{"compound": "Cu₂O₄PdPt", "space_group": "Pnnm", "method": "DFT (r2SCAN)", "shear modulus [GPa]": 45, "Young's modulus [GPa]": 125}
{"compound": "(101̄0)-oriented La₈Rh₇ surface", "space_group": "P3̄m1", "method": "DFT (r2SCAN)", "surface energy [J/m²]": 0.96}
{"compound": "Sr2CaTeO6", "space_group": "P21/c", "method": "hybrid DFT (HSE06)", "energy of formation [eV per atom]": -2.43}
{"compound": "(112̄2)-oriented Ge₃Sc₅ surface", "space_group": "P6₃/mcm", "method": "DFT (r2SCAN)", "surface energy [J/m²]": 1.45}
{"compound": "Ga₃Ni₃Sn", "space_group": "P3̄m1", "method": "DFT (r2SCAN)", "shear modulus [GPa]": 31.5, "Young's modulus [GPa]": 83.8}
{"compound": "BeGa2GeAs4", "space_group": "I-42m", "method": "G0W0 with spin-orbit coupling", "calculated band gap [eV]": 1.46}
{"compound": "Cr₂Si₃Ti₃", "space_group": "C2/m", "method": "DFT (r2SCAN)", "energy of formation [eV per atom]": -0.57}
{"compound": "Hf₃N₄ (hafnium(IV) nitride)", "space_group": "I4/mmm", "system": "(100) facet", "method": "DFT (r2SCAN)", "work function [eV]": 3.88}
{"compound": "Ag₂CuO₄P", "space_group": "P1", "method": "derived from HSE06, and from the study of self-trapping (r2SCAN, with the carrier's self-interaction removed), with any spin-orbit correction", "calculated band gap, with any spin-orbit shift, less the depth of the self-trapped hole's level [eV]": 0.42}
{"compound": "BeLi₂Se₄Si", "space_group": "Pc", "method": "DFT (r2SCAN)", "bulk modulus [GPa]": 43}
{"compound": "LaNaO₇Sb₂", "space_group": "Imma", "method": "DFT (r2SCAN)", "bulk modulus [GPa]": 149}
{"compound": "CdO₆PbTe", "space_group": "P312", "method": "r2SCAN+rVV10", "density [g/cm³]": 7.55, "energy above competing phases [meV/atom]": 27, "cohesive energy [eV/atom]": 3.83}